DFT results

When Cl on O's site in amorphous InGaZnO4 of low density (4.75 g/cm³) (at an O site originally bonded to Zn at 1.95 Å, Zn at 2.00 Å, Zn at 2.05 Å, In at 2.06 Å) is calculated with DD-PBE0 (remark: a learned potential made the glass; not checked against measurements; one site in one model; includes a lasting rearrangement of the glass), the Fermi level, counted upwards from the conduction band minimum, at which the ion takes two electrons and parts into a neutral O vacancy and a distant ion (charge +1) is -0.42 eV.